DFT results

MgBeSi<sub>2</sub>P<sub>4</sub> [I-4], molybdenum at the magnesium position (MoMg); the study of a defect in HSE06 (with r²SCAN's lattice and size correction); HSE06 donor ionization energy 0.81 eV; deepest defect energy level above the VBM or below the CBM, whichever is closer (DFT-HSE06) 0.81 eV
Ga<sub>7</sub>AlP<sub>8</sub> [F-43m], molybdenum at the gallium position (MoGa); the study of a defect in HSE06 (in r²SCAN's lattice); HSE06 donor ionization energy 1.25 eV; HSE06 defect acceptor level above the VBM 1.52 eV; deepest defect energy level above the VBM or below the CBM, whichever is closer (DFT-HSE06) 1.02 eV
Er<sub>4</sub>Zr<sub>3</sub>O<sub>12</sub> [P-1], native erbium interstitial (Er<sub>i</sub>); the study of a defect in HSE06 (with r²SCAN's lattice and size correction) (remark: 4f levels left out); HSE06 donor ionization energy 0.70 eV; HSE06 defect acceptor level above the VBM 5.18 eV; deepest defect energy level above the VBM or below the CBM, whichever is closer (DFT-HSE06) 1.34 eV
BiSbSe<sub>3</sub> [Pnma], silicon at the bismuth position (SiBi); the study of a defect in HSE06 (with r²SCAN+rVV10's lattice and size correction); HSE06 donor ionization energy 0.32 eV; HSE06 defect acceptor level above the VBM 1.11 eV; deepest defect energy level above the VBM or below the CBM, whichever is closer (DFT-HSE06) 0.68 eV
ZnBeTe2 [P-4m2], Rh on Zn's site; the study of a defect in HSE06 (with r²SCAN+rVV10's lattice and size correction); HSE06 donor ionization energy 2.29 eV; HSE06 defect acceptor level above the VBM 1.16 eV; deepest defect energy level above the VBM or below the CBM, whichever is closer (DFT-HSE06) 1.16 eV
barium hexatitanate (BaTi<sub>6</sub>O<sub>13</sub>) [P-1], antimony at the titanium position (SbTi); the study of a defect in HSE06 (with r²SCAN's lattice and size correction); HSE06 donor ionization energy 0.70 eV; HSE06 defect acceptor level above the VBM 4.02 eV; deepest defect energy level above the VBM or below the CBM, whichever is closer (DFT-HSE06) 0.70 eV
strontium indate (SrIn<sub>2</sub>O<sub>4</sub>) [Pnma], ruthenium at the indium position (RuIn); the study of a defect in HSE06 (with r²SCAN's lattice and size correction); HSE06 donor ionization energy 1.02 eV; deepest defect energy level above the VBM or below the CBM, whichever is closer (DFT-HSE06) 1.31 eV
Lu<sub>3</sub>TaO<sub>7</sub> [C222<sub>1</sub>], antisite tantalum on the lutetium sublattice (TaLu); the study of a defect in HSE06 (with r²SCAN's lattice and size correction); HSE06 donor ionization energy 1.44 eV; HSE06 defect acceptor level above the VBM 4.11 eV; deepest defect energy level above the VBM or below the CBM, whichever is closer (DFT-HSE06) 1.44 eV
titanium disulfide (TiS<sub>2</sub>) [R-3m], selenium interstitial (Se<sub>i</sub>); a hydrogen-like model (on r²SCAN+rVV10's band mass) (remark: a hydrogen-like estimate); HSE06 donor ionization energy 0.00 eV; deepest defect energy level above the VBM or below the CBM, whichever is closer (DFT-HSE06) 0.02 eV
BiInS3 [P21/m], W on Bi's site; the study of a defect in HSE06 (in r²SCAN+rVV10's lattice); HSE06 donor ionization energy 0.85 eV; deepest defect energy level above the VBM or below the CBM, whichever is closer (DFT-HSE06) 0.85 eV
luzonite Ga3AlAs4 [P-43m], Si on Ga's site; a hydrogen-like model (on r²SCAN's band mass) (remark: a hydrogen-like estimate); HSE06 donor ionization energy 0.01 eV; deepest defect energy level above the VBM or below the CBM, whichever is closer (DFT-HSE06) 0.01 eV
beta-GeS2 [P21/c], V on Ge's site; the study of a defect in HSE06 (with r²SCAN+rVV10's lattice and size correction); HSE06 donor ionization energy 2.99 eV; HSE06 defect acceptor level above the VBM 1.93 eV; deepest defect energy level above the VBM or below the CBM, whichever is closer (DFT-HSE06) 1.62 eV
silica (SiO<sub>2</sub>) [Cm], vanadium at the silicon position; the study of a defect in HSE06 (with r²SCAN's lattice and size correction); HSE06 donor ionization energy 4.91 eV; HSE06 defect acceptor level above the VBM 4.96 eV; deepest defect energy level above the VBM or below the CBM, whichever is closer (DFT-HSE06) 2.51 eV
Mg<sub>2</sub>InSbN<sub>4</sub> [Pmn2<sub>1</sub>], iron at the magnesium position (FeMg); the study of a defect in HSE06 (with r²SCAN's lattice and size correction); HSE06 donor ionization energy 0.32 eV; deepest defect energy level above the VBM or below the CBM, whichever is closer (DFT-HSE06) 0.32 eV